Task: estimate the r2SCAN+U result for Mn₂VO₄ (space group Imma, No. 74).
Answer: maximum local magnetic moment 4.08 μB